WMoZrO8 (Cm, No. 8) by evGW@r²SCAN → theoretical minimum vertical band gap 5.520 eV
ZrS2I2 (P-1, No. 2), under biaxial strain of +0.5% in the (001) plane by HSE06+D3 → theoretical minimum vertical band gap 2.221 eV, E_strained − E_unstrained 0.256 meV per atom, average in-plane normal stress (+ tensile, − compressive) 0.311 GPa
ScBiCu2Se4 (Amm2, No. 38) by hybrid DFT (HSE06) → theoretical minimum vertical band gap 1.341 eV, median energy of optical excitations 3.835 eV
inverse perovskite SrLiH3 (Pm-3m, No. 221) by HSE06@PBE → theoretical minimum vertical band gap 4.048 eV